Simulation summary

* gas-phase ion-pair formation e⁻ + Mo(C4H6)(CO)3 → Mo(CO)3⁻ + 1,3-C4H6⁺ + e⁻, ligand: butadiene: r²SCAN-D4//ωB97X-D3(BJ) (remark: not checked against measurements) minimum energy thermochemically required for the reaction at 0 K 9.59 eV
* reaction AlH2(Me-amd)* → AlH2* + Me-amd* on Al-terminated θ-CuAl2(001), Me-amd: N,N'-dimethylacetamidinate: harmonic transition-state theory on r²SCAN+rVV10//rev-vdW-DF2 (remark: the same calculation in rev-vdW-DF2 missed its lab check on barriers; DFT didn't follow the whole path) log10 of the forward rate constant in s⁻¹ at 200 °C 3.3, log10 of the forward rate constant in s⁻¹ at 300 °C 5.3, log10 of the forward rate constant in s⁻¹ at 400 °C 6.7, log10 of the backward rate constant in site⁻¹ s⁻¹ at 300 °C and unit coverages 7.3, base-10 logarithm of the reactive sticking coefficient at 300 °C 0.0
* Cl/Si(100)-(2×1) at one Cl per dimer atom, reaction BCl3 → BCl2* + Cl* (opening one of the surface's Si-Si bonds), in-plane cell area 1.18 nm², pressure of the gas 10 Pa: transition-state theory on optB88-vdW//r²SCAN+rVV10 (remark: r2SCAN+rVV10 missed its lab check on sticking probabilities; the product can fall back, so it assumes a further step that takes 1 s) log10 of the site-normalised net rate (s⁻¹) at 150 °C, parallel reactions not considered -31.1, log10 of the site-normalised net rate (s⁻¹) at 250 °C, parallel reactions not considered -27.4, log10 of the site-normalised net rate (s⁻¹) at 350 °C, parallel reactions not considered -25.0, log10 of the site-normalised net rate (s⁻¹) at 450 °C, parallel reactions not considered -23.2
* gas-phase dissociative electron attachment e⁻ + BH2(iPr) → BH2⁻ + iPr: PBE0-D3(BJ)//ωB97X-D3(BJ) (remark: not checked against measurements; a ground state's spin is unsure) minimum energy thermochemically required for the reaction at 0 K 3.62 eV